First-principles data

[a learned potential, harmonic, on a structure that the potential relaxed and DFT didn't] Ti4GeB4N (R3m), element: Ge: lowest zone-center optical phonon frequency (MLIP, imaginary shown as negative) = 113 cm-1, ω_max(Γ) (MLIP, no LO-TO splitting) = 919 cm-1, lowest cell-doubling zone-boundary phonon frequency (MLIP, imaginary modes shown as negative) = 69 cm-1, imaginary soft-mode frequency from an ML potential (most negative value, 0 if none) = 0 cm-1, highest phonon frequency from a machine-learned interatomic potential = 919 cm-1, average vibrational frequency calculated with a machine-learned force field = 459 cm-1
[r²SCAN] ordered In0.5Ga0.5P (P3m1): calculated density = 4.45 g/cm3, formation energy with respect to competing phases = 49 meV per atom, cohesive energy E_c = 3.40 eV/atom
[revTPSS] Fe3Ge (Pm-3m): formation energy = -0.17 eV/atom
[r2SCAN+rVV10] Na2S3 (Cmcm): net magnetic moment μ = 0.00 μB/atom
[r²SCAN] TiSnF6 (P1): theoretical bandgap = 3.30 eV
[r²SCAN] Ni4ZrMg (F-43m): cell volume per atom = 13.1 A^3/atom
[r²SCAN] Be2CsI5 (P31m): G = 6 GPa, modulus of elasticity in tension = 14 GPa
[r²SCAN] Al2O3 (Cm): formation energy = -3.27 eV/atom; vs measured: Al2O3 (α, R-3c): formation enthalpy -399 kcal/mol (298 K)
[r2SCANh] VCu2CsTe4 (Ama2): net magnetic moment μ = 0.00 μB/atom
[r2SCAN+rVV10] Na3W2O7 (P21/c): net magnetic moment μ = 0.00 μB/atom
[r2SCAN+rVV10] NaTlSb4 (C2): formation energy = -0.10 eV/atom
[Boltzmann equation in PET-MAD, on a structure that the potential relaxed and DFT didn't] LuSbS3 (Pnma), temperature: 300: MLIP-BTE fraction of phonon thermal conductivity arising from intermode tunneling at 300 K = 3.66 %, relative weight of the four-phonon channel in the scattering of phonons that carry heat, from MLIP-based Boltzmann transport at 300 K = 8.6 %, phonon mean free path at 50% cumulative lattice thermal conductivity at 300 K (BTE, machine-learning potential) = 43.3 nm, lattice thermal conductivity κ_a at 300 K (Boltzmann transport, ML potential) = 1.71 W/(m K), b-axis lattice thermal conductivity at 300 K (machine-learned interatomic potential, phonon BTE) = 6.51 W/(m K), lattice thermal conductivity along the c axis at 300 K (BTE, MLIP) = 1.23 W/(m K)